monoclinic TlV4Se6S2 in No. 8 by r2SCAN meta-GGA => shear modulus 12 GPa, Young's modulus 31 GPa
triclinic Cs3SeS4 in No. 2 by r2SCAN+rVV10 => shear modulus 5 GPa, Young's modulus 14 GPa
orthorhombic Ca4SiTe2 in No. 62 by r2SCAN meta-GGA => shear modulus 21 GPa, Young's modulus 52 GPa
tetragonal Rb4PbSnGe2 in No. 82 by r2SCAN+rVV10 => shear modulus 9 GPa, Young's modulus 23 GPa